Computed values

ordered TaWSe3Te0.5S0.5 in Cm by r2SCAN+D3(BJ) → ΔH_f -0.74 eV atom⁻¹
ordered Mg0.25Cd0.5Zn0.25O in R3m by PBEsol → ΔH_f -1.49 eV atom⁻¹
Rb2CdF2Cl2 in I4/mmm by PET-MAD-S 1.6+D3(BJ) (machine-learned potential) → ΔH_f -2.44 eV atom⁻¹
Ti3Si in Pm-3n by RPA@r2SCAN (remark: doubtful: it includes the strain energy of another functional's geometry) → ΔH_f -0.37 eV atom⁻¹
SrPdAg4 in F-43m by HSE06 → ΔH_f -0.21 eV atom⁻¹
hafnium monosulfide (HfS) in F-43m by LDA → ΔH_f -0.91 eV atom⁻¹
BaSrZn4 in P6/mmm by HSE06 (remark: doubtful: it includes the strain energy of another functional's geometry) → ΔH_f -0.18 eV atom⁻¹
RuRh4Al5 in P4/mmm by r2SCAN+rVV10 → ΔH_f -1.09 eV atom⁻¹
Y3N2 in R-3m by RPA@r2SCAN → ΔH_f -1.48 eV atom⁻¹
MgScNi4 in F-43m by r2SCAN+rVV10 → ΔH_f -0.38 eV atom⁻¹
Au4Cd2Sn3BiSb2 in I-42m by HSE06 → ΔH_f -0.07 eV atom⁻¹
TlHBr in Immm by WC → ΔH_f -0.61 eV atom⁻¹
BaMgO2 in P4/nmm by r2SCAN-L → ΔH_f -2.78 eV atom⁻¹
Ga4SbPBi2 in I-4 by r2SCAN+SOC (remark: doubtful: it includes the strain energy of another functional's geometry) → ΔH_f -0.14 eV atom⁻¹
ordered Cd0.5Hg0.25Zn0.25S in P3m1 by rMS-RPBEl → ΔH_f -0.44 eV atom⁻¹
BaGeP2S8 in C2/m by PBEsol → ΔH_f -0.53 eV atom⁻¹